compound; case; theory; remark; charge-state transition level (0/-2) referenced to the VBM [eV]; charge-state transition level (0/-2) under the CBM [eV]
sinnerite (As₄Cu₆S₉); interstitial S; r2SCAN with HSE06 band edges; further charges may be stable; 0.77; 0.34